When Ni substitution for W at the (112)[1-10] symmetric tilt GB in C11b-type WSi2 (site of lowest segregation energy, one solute atom per 0.82 nm²) is calculated with DFT (r2SCAN), the shortest Ni-Si distance from the solute is 2.36 Å, the shortest Ni-W distance from the solute is 2.97 Å, the Bader charge of the Ni solute is -0.26 e and the atomic volume of the Ni solute (Voronoi) is 13.4 Å³.